DFT results

HSE06 (partly with r2SCAN force constants) + T-matrix and Boltzmann transport run on rhombohedral GaInO₄Zn (space group R3m), Ge atom occupying a Ga lattice site, ordered host, 1×10²⁰ defects per cm³ in charge state +1, excluding free-carrier scattering (remark: the same calculation in r2SCAN missed its lab check on dopants that give free carriers; the real, disordered material conducts heat much less well) finished: avg. phonon-defect scattering rate (ΔM only, f = 1.5 THz) = 0.00091 ns⁻¹
r2SCAN + T-matrix and Boltzmann transport run on wurtzite AlN (space group P63mc), Mo on Al's site, charge -1, 4 unpaired electrons, no free-carrier scattering, 1e20 defects/cm³ (remark: this method missed its lab check on dopants that give free carriers; leaves out scattering by the defect's spin or reorientation; rough, as an atom is too loosely held to be harmonic) finished: avg. phonon-defect scattering rate (ΔM only, f = 2 THz) = 0.95 ns⁻¹, avg. phonon-defect scattering rate (ΔM only, f = 3 THz) = 7.3 ns⁻¹, avg. phonon-defect scattering rate (ΔM only, f = 4 THz) = 49 ns⁻¹, avg. phonon-defect scattering rate (ΔM only, f = 6 THz) = 190 ns⁻¹, avg. phonon-defect scattering rate (ΔM only, f = 8 THz) = 59 ns⁻¹, avg. phonon-defect scattering rate (ΔM only, f = 12 THz) = 64 ns⁻¹
r2SCAN + T-matrix and Boltzmann transport run on AlAs, Ta atom occupying an Al lattice site, N_defect = 1e20 cm^-3, charge state +2, free-carrier scattering omitted (remark: this method missed its lab check on dopants that give free carriers) finished: avg. phonon-defect scattering rate (ΔM only, f = 0.5 THz) = 0.073 ns⁻¹, avg. phonon-defect scattering rate (ΔM only, f = 1 THz) = 1.8 ns⁻¹, avg. phonon-defect scattering rate (ΔM only, f = 1.5 THz) = 26 ns⁻¹, avg. phonon-defect scattering rate (ΔM only, f = 2 THz) = 200 ns⁻¹, avg. phonon-defect scattering rate (ΔM only, f = 3 THz) = 47 ns⁻¹, avg. phonon-defect scattering rate (ΔM only, f = 4 THz) = 42 ns⁻¹
PBEsol (partly with r2SCAN force constants) + T-matrix and Boltzmann transport run on monoclinic Ga₂O₃, Au atom occupying a Ga lattice site, octahedral Ga site, neutral charge state, defect concentration 1 × 10²⁰ cm⁻³ (remark: the same calculation in r2SCAN missed its lab check) finished: avg. phonon-defect scattering rate (ΔM only, f = 1.5 THz) = 2.8 ns⁻¹, avg. phonon-defect scattering rate (ΔM only, f = 2 THz) = 18 ns⁻¹, avg. phonon-defect scattering rate (ΔM only, f = 3 THz) = 83 ns⁻¹, avg. phonon-defect scattering rate (ΔM only, f = 4 THz) = 48 ns⁻¹, avg. phonon-defect scattering rate (ΔM only, f = 6 THz) = 23 ns⁻¹
HSE06 (partly with r2SCAN force constants) + T-matrix and Boltzmann transport run on cubic C (space group Fd3̄m), substitutional Ir, N_defect = 1e20 cm^-3, charge state -1, free-carrier scattering omitted (remark: the same calculation in r2SCAN missed its lab check on dopants that give free carriers; from a small supercell, whose images affect the defect strongly; the force constants are rough) finished: avg. phonon-defect scattering rate (ΔM only, f = 4 THz) = 28 ns⁻¹, avg. phonon-defect scattering rate (ΔM only, f = 6 THz) = 1500 ns⁻¹, avg. phonon-defect scattering rate (ΔM only, f = 8 THz) = 240 ns⁻¹, avg. phonon-defect scattering rate (ΔM only, f = 12 THz) = 76 ns⁻¹, avg. phonon-defect scattering rate (ΔM only, f = 16 THz) = 55 ns⁻¹, avg. phonon-defect scattering rate (ΔM only, f = 24 THz) = 75 ns⁻¹
HSE06 (partly with r2SCAN force constants) + T-matrix and Boltzmann transport run on beta-N₄Si₃ (space group P6₃/m), C atom occupying a N lattice site, 2c N site (threefold axis), q = +1, C off-site, no free-carrier scattering, 1×10²⁰ cm⁻³ (remark: the same calculation in r2SCAN missed its lab check on dopants that give free carriers; this method makes the pure crystal's conductivity far too high) finished: avg. phonon-defect scattering rate (ΔM only, f = 2 THz) = 0.00063 ns⁻¹, avg. phonon-defect scattering rate (ΔM only, f = 3 THz) = 0.0043 ns⁻¹, avg. phonon-defect scattering rate (ΔM only, f = 4 THz) = 0.0088 ns⁻¹, avg. phonon-defect scattering rate (ΔM only, f = 6 THz) = 0.065 ns⁻¹, avg. phonon-defect scattering rate (ΔM only, f = 8 THz) = 0.35 ns⁻¹, avg. phonon-defect scattering rate (ΔM only, f = 12 THz) = 2.9 ns⁻¹
r2SCAN + T-matrix and Boltzmann transport run on 4H-CSi, Pd atom occupying a C lattice site, 4H polytype, C(h) site, q = 0, defect concentration 1×10²⁰ cm⁻³ (remark: this method missed its lab check) finished: avg. phonon-defect scattering rate (ΔM only, f = 2 THz) = 1.0 ns⁻¹, avg. phonon-defect scattering rate (ΔM only, f = 3 THz) = 7.5 ns⁻¹, avg. phonon-defect scattering rate (ΔM only, f = 4 THz) = 48 ns⁻¹, avg. phonon-defect scattering rate (ΔM only, f = 6 THz) = 360 ns⁻¹, avg. phonon-defect scattering rate (ΔM only, f = 8 THz) = 85 ns⁻¹, avg. phonon-defect scattering rate (ΔM only, f = 12 THz) = 74 ns⁻¹
r2SCAN + T-matrix and Boltzmann transport run on AlSb, O atom occupying a Sb lattice site, 1E20 defects/cm3 of charge +1, O relaxes away from the ideal site, phonon scattering by carriers not included (remark: this method missed its lab check on dopants that give free carriers) finished: avg. phonon-defect scattering rate (ΔM only, f = 0.5 THz) = 0.048 ns⁻¹, avg. phonon-defect scattering rate (ΔM only, f = 1 THz) = 0.76 ns⁻¹, avg. phonon-defect scattering rate (ΔM only, f = 1.5 THz) = 4.5 ns⁻¹, avg. phonon-defect scattering rate (ΔM only, f = 2 THz) = 17 ns⁻¹, avg. phonon-defect scattering rate (ΔM only, f = 3 THz) = 78 ns⁻¹
HSE06 (partly with r2SCAN force constants) + T-matrix and Boltzmann transport run on rutile GeO₂, W atom occupying a Ge lattice site, q = +1, S = 1/2, n_def = 1 × 10²⁰ cm⁻³, no scattering by free electrons or holes (remark: the same calculation in r2SCAN missed its lab check on dopants that give free carriers; leaves out scattering by the defect's spin or reorientation) finished: avg. phonon-defect scattering rate (ΔM only, f = 1.5 THz) = 0.46 ns⁻¹, avg. phonon-defect scattering rate (ΔM only, f = 2 THz) = 1.8 ns⁻¹, avg. phonon-defect scattering rate (ΔM only, f = 3 THz) = 24 ns⁻¹, avg. phonon-defect scattering rate (ΔM only, f = 4 THz) = 130 ns⁻¹, avg. phonon-defect scattering rate (ΔM only, f = 6 THz) = 46 ns⁻¹, avg. phonon-defect scattering rate (ΔM only, f = 8 THz) = 31 ns⁻¹
PBEsol (partly with r2SCAN force constants) + T-matrix and Boltzmann transport run on monoclinic HfO₂ (space group P2₁/c), As atom occupying an O lattice site, O site with CN = 3, charge q = +5, As off-site after optimization, akin to a close interstitial–vacancy pair, carrier scattering excluded, defect conc. 1E20/cm³ (remark: the same calculation in r2SCAN missed its lab check on dopants that give free carriers; the host's anharmonic force constants fit less well than usual) finished: avg. phonon-defect scattering rate (ΔM only, f = 1.5 THz) = 0.19 ns⁻¹, avg. phonon-defect scattering rate (ΔM only, f = 2 THz) = 0.82 ns⁻¹, avg. phonon-defect scattering rate (ΔM only, f = 3 THz) = 21 ns⁻¹, avg. phonon-defect scattering rate (ΔM only, f = 4 THz) = 13 ns⁻¹, avg. phonon-defect scattering rate (ΔM only, f = 6 THz) = 26 ns⁻¹, avg. phonon-defect scattering rate (ΔM only, f = 8 THz) = 45 ns⁻¹